LDA gives InGa₃Se₃S (space group P3m1) (+1.5% strain along [0001], no Poisson relaxation) an effective mass of electrons of 0.11 m0.

mBJ predicts that In₂Al₈P₅Sb₅ (space group Cm) has an effective mass of electrons of 0.44 m0.

LDA gives Ti₃N₂O₃ (space group Cmc2₁) an effective mass of electrons of 1.22 m0.

AM05 gives Lu₂YSc₃O₉ (space group P3m1) ((0001) biaxial strain, ε_∥ = +3%, ε_⊥ = 0) an effective mass of electrons of 1.46 m0.